Computed values

| compound | space group | system | method | calculated bandgap energy [eV] | measured |
|---|---|---|---|---|---|
| zinc-blende InP | F-43m | +1.2% shear strain between [110] and [001] | rMS-RPBEl | 0.76 | unstrained InP (zincblende, F-43m): band gap = 1.34 eV (300 K) |